Simulation summary

intermetallic KAcPb2 (space group #225), (1 1 1) surface plane | r2SCAN+rVV10 (remark: perhaps lowered by a distortion) | surface formation energy 0.55 J/m²
intermetallic SrYPd2 (space group #59), H_i | DFT (LDA) | E_bind (single H interstitial) 0.54 eV | ΔV_rel(H_i) 7.1 Å^3 | difference in total cell magnetic moment (with minus without one interstitial H atom) 0.00 Bohr magnetons